Be2SrN2 in #140 / r²SCAN / density: 3.75 g/cm³ / energy above competing phases: -122 meV/atom / cohesive energy: 5.02 eV/atom
Ni2MgSr2 in #127 / r²SCAN / net moment: 0.11 μB per atom
AlBeB3O7 in #215 / r²SCAN / density: 3.10 g/cm³ / cohesive energy: 6.66 eV/atom
Cd-doped (10^16 cm⁻³) GaP alloyed with 35% GaAs and grown at 850 °C with an anion share of 0.45 / r2SCAN / log10 of the holes per cm³: 16.00 / acceptor level: 0.0462 eV / supersaturation: -0.976 eV
Y2NBr2 in #166 / rev-vdW-DF2 / energy of formation: -1.86 eV per atom
LiSbO3 in #70 / HSE06 / calculated least direct gap: 4.64 eV
Ni2CeSi2 in #139 / r²SCAN / net moment: 0.10 μB per atom
Sn3CoPr in #107 / r²SCAN (remark: 4f moments left out) / net moment: 0.00 μB per atom
InZnLiO3 in #44 / HSE06 / calculated band gap: 3.11 eV
In4Ni in #65 / r²SCAN / density: 7.76 g/cm³ / energy above competing phases: 79 meV/atom / cohesive energy: 2.89 eV/atom / states at Fermi level: 0.51 per eV per atom
C_B(0,0) C_B(0,1) C_B(1,0) C_B(1,1) C_N(0,-1) C_N(0,0) C_N(1,-1) C_N(1,0) defect complex in hBN at strain ε = (−0.5%, +2%) / r2SCAN Berry phase and orbital centroids / Stark dipole: 4.60 D
NiYB4 in #65 / r²SCAN / net moment: 0.00 μB per atom